Computed values

formula & space group & system & theory & remark & isotropic ¹⁹⁷Au hyperfine coupling a [MHz] & axial ¹⁹⁷Au hyperfine coupling b (A∥ = a + 2b) [MHz] \\
\hline
diamond cubic Si & Fd-3m & Au on Si's site next to interstitial H, charge -1, spin 1/2, about C1 symmetry, nucleus: Au with 1 H at 1.62 Å and 4 Si at 2.39 to 2.45 Å, part of the defect, 2.45 Å from the atom with the most spin & HSE & transition-metal guests' couplings missed their lab check; the orbital term is left out, and may be large & -26.6 & 19.2 \\
β-Si3N4 & P63/m & Au on Si's site, charge -2, spin 1/2, about C1 symmetry, nucleus: Au with 4 N at 2.04 to 2.16 Å, part of the defect and with the most spin & DD-PBE0 on HSE06 geometries & transition-metal guests' couplings missed their lab check; the orbital term is left out, and may be large & -56.3 & 23.5 \\
monoclinic HfO2 & P21/c & Au on Hf's site, charge -2, spin 1/2, about C1 symmetry, nucleus: Au with 4 O at 2.06 to 2.23 Å, part of the defect and with the most spin & PBEsol on HSE06 geometries & transition-metal guests' couplings missed their lab check; the orbital term is left out, and may be large & -124 & -23.0 \\